The (0001) surface of Nb2O3F3 [R-3m] (ending in half a plane of F over Nb) was studied in DFT-r2SCAN, where its mean in-plane tensile surface stress equals -0.9 N/m.
The (0001) surface of ordered In0.5Ga0.5O [No. 166] (terminated by a half-occupied layer of In over O) was studied in DFT-r2SCAN, where its mean in-plane tensile surface stress equals 1.1 N/m.
Within DFT-r2SCAN, the (10-11) surface of Ti6Al2N [No. 164] (terminated by 2 Ti over TiAl) is found to have a mean in-plane tensile surface stress of 0.7 N/m.
The (1 0 0) surface of TaNb11 [No. 71] (terminated by TaNb11 over TaNb11) was studied in DFT-r2SCAN, where its mean in-plane tensile surface stress equals 2.6 N/m.